Simulation summary

Y2GeSi2 [Immm]
functional: r2SCAN
average QTAIM atomic volume of Y: 15.9 Å^3
average QTAIM atomic volume of Ge: 23.6 Å^3
average QTAIM atomic volume of Si: 24.1 Å^3

Pd2RhFe3 [Cmmm]
functional: r2SCAN
average QTAIM atomic volume of Fe: 10.8 Å^3
average QTAIM atomic volume of Rh: 16.4 Å^3
average QTAIM atomic volume of Pd: 16.4 Å^3

BaIrIn4 [Pmma]
functional: r2SCAN
average QTAIM atomic volume of Ba: 28.0 Å^3
average QTAIM atomic volume of Ir: 25.4 Å^3
average QTAIM atomic volume of In: 25.1 Å^3

Co6ZrYB4 [Pmmm]
functional: r2SCAN
average QTAIM atomic volume of Y: 13.0 Å^3
average QTAIM atomic volume of Zr: 12.7 Å^3
average QTAIM atomic volume of Co: 11.1 Å^3
average QTAIM atomic volume of B: 8.3 Å^3

Ca2IrSi2 [P4/mbm]
functional: r2SCAN
average QTAIM atomic volume of Ca: 13.3 Å^3
average QTAIM atomic volume of Ir: 28.9 Å^3
average QTAIM atomic volume of Si: 20.7 Å^3

Ba5Se4Br [Immm]
functional: r2SCAN+rVV10
average QTAIM atomic volume of Ba: 29.1 Å^3
average QTAIM atomic volume of Se: 43.1 Å^3
average QTAIM atomic volume of Br: 39.9 Å^3

Cr2DySi2 [I4/mmm]
functional: r2SCAN
average QTAIM atomic volume of Dy: 16.4 Å^3
average QTAIM atomic volume of Cr: 13.4 Å^3
average QTAIM atomic volume of Si: 20.6 Å^3

Rh5VTi2 [Pbam]
functional: r2SCAN
average QTAIM atomic volume of Ti: 9.0 Å^3
average QTAIM atomic volume of V: 9.1 Å^3
average QTAIM atomic volume of Rh: 17.1 Å^3